PBE run on AsBiLi6 in No. 123 finished: C13 = 25.26 GPa, C33 = 47.67 GPa, C44 = 45.66 GPa, VRH Poisson's ratio = 0.187, longitudinal wave velocity of the polycrystalline aggregate = 4.078 km/s, aggregate shear-wave velocity VS = 2.531 km/s
PBE run on ordered Sn0.125Si0.875 in No. 121 finished: C13 = 51.73 GPa, C33 = 134.0 GPa, C44 = 65.79 GPa, VRH Poisson's ratio = 0.219, empirically predicted hardness HV = 8.266 GPa, longitudinal wave velocity of the polycrystalline aggregate = 7.158 km/s
r2SCAN run on LiSb in No. 123 finished: C13 = 12.23 GPa, C33 = 76.25 GPa, C44 = 4.02 GPa, VRH Poisson's ratio = 0.330, longitudinal wave velocity of the polycrystalline aggregate = 3.647 km/s, aggregate shear-wave velocity VS = 1.837 km/s
PBE run on Ba3S6Sc2 in No. 139 finished: C13 = 24.41 GPa, C33 = 81.96 GPa, C44 = 17.78 GPa
r2SCAN run on HfTaSi2 in P4/mmm finished: C13 = 46.86 GPa, C33 = 348.0 GPa, C44 = 36.75 GPa, VRH Poisson's ratio = 0.302, longitudinal wave velocity of the polycrystalline aggregate = 4.920 km/s, aggregate shear-wave velocity VS = 2.622 km/s
PBE run on zinc silicon nitride (ZnSiN2) in No. 160 finished: C13 = 80.60 GPa, C33 = 338.1 GPa, C44 = 78.74 GPa
rev-vdW-DF2 run on N2NbTi in No. 123, with the lattice vectors of HfTiN2 finished: C13 = 112.4 GPa, C33 = 542.2 GPa, C44 = 116.8 GPa, VRH Poisson's ratio = 0.255, longitudinal wave velocity of the polycrystalline aggregate = 8.276 km/s, aggregate shear-wave velocity VS = 4.743 km/s
GFN1-xTB (tight binding) run on ordered Sn0.2Si0.8C in No. 119 finished: C13 = 134.3 GPa, C33 = 298.2 GPa, C44 = 142.0 GPa, VRH Poisson's ratio = 0.247, empirically predicted hardness HV = 18.07 GPa, longitudinal wave velocity of the polycrystalline aggregate = 9.264 km/s
PBE run on lithium metaarsenite (LiAsO2) in No. 166 finished: C13 = 43.37 GPa, C33 = 150.1 GPa, C44 = 31.93 GPa, VRH Poisson's ratio = 0.297, longitudinal wave velocity of the polycrystalline aggregate = 5.998 km/s, aggregate shear-wave velocity VS = 3.220 km/s
PBE run on BeZnS2 in P3m1 finished: C13 = 40.18 GPa, C33 = 179.3 GPa, C44 = 37.29 GPa
rev-vdW-DF2 run on Ba3SeTe2 in P-6m2 finished: C13 = 20.60 GPa, C33 = 67.05 GPa, C44 = 21.03 GPa
PBEsol run on C5PbSi4 in No. 82 finished: C13 = 123.5 GPa, C33 = 337.3 GPa, C44 = 196.2 GPa, VRH Poisson's ratio = 0.189, longitudinal wave velocity of the polycrystalline aggregate = 8.520 km/s, aggregate shear-wave velocity VS = 5.275 km/s